Computed values

TASK gives an O vacancy near the interface of amorphous Al2O3 on amorphous InGaZn4O7 (6.4 Å into the amorphous InGaZn4O7 from interface 1, at a site bonded to 1 Ga + 1 In + 2 Zn) (remark: one site in one model; a metastable level in HSE06; the glass itself may hold the carrier; not converged with the cell's size; a lower structure may be missing; the same calculation in HSE06 missed its lab check) a (+2/+1) charge transition level above the VBM of amorphous InGaZn4O7 of 1.45 eV.
HSE06 hybrid DFT predicts that an O vacancy with extra NH, near the a-HfO2/a-InGaZn4O7 interface (0.2 Å into the amorphous HfO2 from interface 1) (remark: one site in one model; a metastable level; the glass itself may hold the carrier; the passivant doesn't stay bonded at the defect; this method missed its lab check) has a (+1/0) charge transition level above the VBM of amorphous InGaZn4O7 of 0.65 eV.